DFT results

When Pt2S3Se3V (Cm, #8) is calculated with rev-vdW-DF2, the largest on-site spin moment is 0.988 μ_B.

We ran LDA on beta-BMn (spins up-down-up-down) and found that its total magnetic moment per atom is 0.00 Bohr magnetons per atom. In experiments on BMn (Pnma), the saturation moment per atom is 0.96 μB.

We ran RS-DDH on C2N2S (Pbca, #61) (+1% biaxial strain in the (100) plane) and found that its theoretical E_gap is 6.60 eV.

We ran r2SCAN on Cu2Rh7Sr3 (R-3m, #166) and found that its average volume per atom is 17.8 A^3/atom.

We ran HSE06 on Sr2BiAsO2Te3 (Cm) (on the lattice of Sr2BiSbO2Te3) and found that its theoretical E_gap is 1.17 eV.

We ran PBEsol on Ce2FeGe4 (Amm2) (-1% uniaxial strain along [100]) and found that its average volume per atom is 19.3 A^3/atom.

We ran PBEsol+SOC on Co2Lu3Zn (P4/mmm, #123) and found that its mean density of states in a window of roughly ±0.2 eV centred on E_F is 0.576 states/eV per atom, its largest on-site spin moment is 0.448 μ_B and its maximum on-site orbital magnetic moment (absolute value) is 0.041 μ_B.

We ran PET-MAD-S 1.6+D3(BJ) (machine-learned potential) on C28H12F4N4O2S2 (P-1) (at 2 GPa) (remark: without LO-TO splitting) and found that its highest Γ-point phonon frequency is 3218 1/cm.